First-principles data

Formula & Space group & Theory & Result \\
\hline
AgBiCl$_2$S & Cmcm, #63 & r2SCAN & avg. Bader vol. (Ag) 21.2 Å3; avg. Bader vol. (Bi) 21.7 Å3; avg. Bader vol. (S) 25.7 Å3; avg. Bader vol. (Cl) 26.5 Å3 \\
PbMgSi2O6 & C2/c & r2SCAN & avg. Bader vol. (Pb) 19.6 Å3; avg. Bader vol. (Mg) 4.7 Å3; avg. Bader vol. (Si) 2.8 Å3; avg. Bader vol. (O) 14.7 Å3 \\
Ga$_2$MgSrZn$_2$ & P$\bar{3}$m1, #164 & r2SCAN & avg. Bader vol. (Sr) 20.3 Å3; avg. Bader vol. (Mg) 6.4 Å3; avg. Bader vol. (Zn) 22.3 Å3; avg. Bader vol. (Ga) 26.2 Å3 \\
Ni$_9$TiZn$_2$ & P4/mmm, #123 & r2SCAN & avg. Bader vol. (Ti) 8.7 Å3; avg. Bader vol. (Ni) 11.6 Å3; avg. Bader vol. (Zn) 10.5 Å3 \\
IrMgSrZn$_2$ & P4/mmm, #123 & r2SCAN & avg. Bader vol. (Sr) 22.0 Å3; avg. Bader vol. (Mg) 10.0 Å3; avg. Bader vol. (Ir) 38.6 Å3; avg. Bader vol. (Zn) 22.6 Å3 \\
Na$_2$Ni$_2$S$_4$Ti & C2/m, #12 & r2SCAN & avg. Bader vol. (Na) 9.1 Å3; avg. Bader vol. (Ni) 11.5 Å3; avg. Bader vol. (Ti) 9.2 Å3; avg. Bader vol. (S) 25.4 Å3 \\
lead(II) zirconate & I4/mcm, #140 & r2SCAN & avg. Bader vol. (Pb) 20.5 Å3; avg. Bader vol. (Zr) 9.8 Å3; avg. Bader vol. (O) 13.5 Å3 \\
Mn2CoGe & Imm2 & r2SCAN & avg. Bader vol. (Mn) 11.6 Å3; avg. Bader vol. (Co) 12.8 Å3; avg. Bader vol. (Ge) 16.4 Å3 \\